- reactant complex of the gas-phase oxidative addition Ru(dmbd)(CO)2 + NH3 → RuH(dmbd)(NH2)(CO)2, singlet; dmbd: 2,3-dimethylbutadiene: PW6B95-D3(BJ)//ωB97X-D3(BJ) (remark: not checked against measurements) H(298 K) − ΣH(free reactants, 298 K) -92.2 kJ mol⁻¹